Calculations on tetragonal WRu3Al2 [P4/mmm, tetragonal] with GGA-PBEsol yield a volume of 13.7 Å³/atom.
With GGA-PBEsol, we obtain for the (11-20) surface of trigonal cobalt aluminide [P3m1, trigonal] (6.7 Å thick film) a density of states within about 0.2 eV of the Fermi level of 0.889 states/eV per atom, a spin polarisation near the Fermi level of -45.53 % and a largest spin moment on one atom of 1.522 μB.
Calculations on the (110) surface of cubic ScAuAgGa [F-43m, cubic] (6.9 Å thick film) with GGA-PBEsol (remark: doubtful: the cells may differ in a second way, such as a distortion that only some of them made, so their differences needn't come from the stated change) yield a density of states within about 0.2 eV of the Fermi level of 0.590 states/eV per atom.
With r²SCAN, we obtain for neutral Sc_Ga in hexagonal ScZrCu4Ga2 [P-6m2, hexagonal] (32-atom host supercell, chemical potentials taken from the elemental phases) a defect formation energy of 1.30 eV.
Calculations on the (11-20) surface of hexagonal LaAuSi [P-6m2, hexagonal] (6.5 Å thick film) with r²SCAN yield a density of states within about 0.2 eV of the Fermi level of 0.571 states/eV per atom.
Calculations on the (001) surface of SiSn [I213] (7.1 Å film, hydrogen-capped) with GGA-PBEsol yield a surface energy relative to the bulk and H2 molecules of 0.172 J/m².
With DFT-LDA, we obtain for the (100) surface of Hf2Zn2Ga [P4/mbm] (12.8 Å film) (remark: doubtful: it includes the strain energy of another functional's geometry) a surface energy of 2.32 J/m2.
With r²SCAN, we obtain for a (10-10) film of Ca2MgRh3 (about 10 Å thick (on the ordered crystal's own axes), with Sr for the outermost Ca) a density of states within about 0.2 eV of the Fermi level of 0.737 states/eV per atom.